DFT results

According to r2SCAN, LiNbO3 in R3c (LiNbO3-type structure, in shear on (11-20) along [1-100], other stresses relaxed) has a distance between the Nb-O neighbours that the load stretches most (at 0% shear strain) of 2.135 Å, a distance between the Nb-O neighbours that the load stretches most (at 1.4% shear strain) of 2.158 Å, a distance between the Nb-O neighbours that the load stretches most (at 3.5% shear strain) of 2.194 Å, a distance between the Nb-O neighbours that the load stretches most (at 7% shear strain) of 2.261 Å, a distance between the Nb-O neighbours that the load stretches most (at 10.5% shear strain) of 2.342 Å and a distance between the Nb-O neighbours that the load stretches most (at 14% shear strain) of 2.452 Å.